Simulation summary

According to r²SCAN, HfNb3C4 in Pm-3m has a ratio of the second-greatest to the greatest of the three principal plasma energies of 1, a share of sunlight that a flat surface absorbs of 42 %, a transmittance of daylight through a film 10 nm thick of 44 %, a plasmonic quality −ε1/ε2 at 633 nm of 0.07, a reflectance at 633 nm of 43 % and a contrast of the reflectance between polarisations at 633 nm of 0 points. At the r²SCAN level, Hf5Al3C in P6_3/mcm shows a shear modulus of 83 GPa and a Young's modulus of 204 GPa.